Calculated properties

1. Be7C2N2 (P-4m2): r2SCAN shear modulus of elasticity 150 GPa, Young's modulus of elasticity 361 GPa
2. NaFeS2 (No. 15): r2SCAN shear modulus of elasticity 13 GPa, Young's modulus of elasticity 33 GPa